Calculations on the V_Ti–Ar complex in TiSi [Pnma] with RPBE on rescaled r2SCAN geometries (remark: not checked against measurements; the small cell strains the interstitial, raising its energy) yield a log10 of the vacancies per host atom needed to trap half of the Ar (100 °C) of -58.3, a log10 of the vacancies per host atom needed to trap half of the Ar (400 °C) of -32.6 and a log10 of the vacancies per host atom needed to trap half of the Ar (800 °C) of -20.7.
Calculations on one argon atom captured by a single vacancy in Ru [P6_3/mmc] with RPBE on rescaled r2SCAN geometries (remark: not checked against measurements; the small cell strains the interstitial, raising its energy) yield a log10 of the vacancies per host atom needed to trap half of the Ar (100 °C) of -106.1, a log10 of the vacancies per host atom needed to trap half of the Ar (400 °C) of -59.3 and a log10 of the vacancies per host atom needed to trap half of the Ar (800 °C) of -37.6.